First-principles data

gaseous TiCl, name: titanium monochloride
functional: ωB97X-D3(BJ)
Ti–Cl distance: 2.263 angstrom